Formula & Space group & System & Theory & Remark & Result \\
\hline
Hg3SnPb2As3Sb3 & Cm & - & r2SCAN & - & ΔH_f 0.05 eV/atom \\
FeCoPI & - & nanosheet, biaxially strained in plane by +1% & r2SCAN & doubtful & energy relative to the unstrained structure 2.131 meV/atom; mean in-plane stress (σ_xx + σ_yy)/2 (negative in compression) 1.016 N/m \\
Hf4B3C & No. 221 & - & BLYP & - & density of electronic states g(E) within roughly 0.2 eV on either side of the Fermi level 0.471 states/eV per atom \\
SnSi7C2Ge6 & R3m & +1.6% biaxial strain in the (0001) plane & r2SCAN & - & energy relative to the unstrained structure 6.355 meV/atom; mean in-plane stress (negative in compression) 3.307 GPa \\